First-principles data

In8RhLa2 in P4/mmm, no. 123, neutral Rh vacancy, Rh-rich by r2SCAN -> ΔEf 2.17 eV
stibivanite-2O (VSb2O5), neutral vanadium vacancy, V-rich by r2SCAN+U -> ΔEf 5.90 eV
La4Si2O7S3 in I4_1/amd, no. 141, neutral O vacancy, site 8e at 0 0.25 0.14, O-rich by r2SCAN -> ΔEf 5.89 eV
orthorhombic CaGeO3 perovskite, neutral O vacancy, site 4c at 0.49 0.25 0.57, O-rich by r2SCAN -> ΔEf 4.93 eV
CuBa2O2Cl in R-3m, no. 166, neutral Cu vacancy, Cu-rich by r2SCAN -> ΔEf 2.07 eV
Al20Cr2La in Fd-3m, no. 227, neutral Cr vacancy, Cr-rich by r2SCAN -> ΔEf 1.30 eV
G-phase Al12Mn, neutral Al vacancy, Al-rich by r2SCAN -> ΔEf 1.32 eV
half-Heusler NiScSb, neutral Ni vacancy, Ni-rich by r2SCAN -> ΔEf 1.03 eV